Computed values

DFT-HSE06 run on BaMnRhP₂ (100) surface in I4̄m2, d_slab = 7.8 Å (remark: doubtful: it includes the strain energy of another functional's geometry) finished: surface formation energy = 0.21 J/m²
DFT-HSE06 run on BaYZn₂Ge₂ (112̄0) surface in P3̄m1, d_slab = 6.4 Å finished: average DOS within approximately ±0.2 eV of the Fermi level = 0.342 states/eV per atom
DFT-PBEsol run on AuSn₄Sb (010) surface in C2/c, d_slab = 8.7 Å finished: mean NN distance = 2.932 Å, geometric slab thickness excluding atomic radii = 6.361 Å, minimum nearest-neighbour distance = 2.877 Å
DFT-HSE06 run on AuCuS₄ in P2/c finished: E_onset (α = 10 μm⁻¹) = 1.481 eV, reflectance (589 nm) = 39.58 %, n(589 nm) = 3.123, optical constant k at λ = 589 nm = 1.918, n(193 nm) = 2.086, optical constant k at λ = 193 nm = 1.355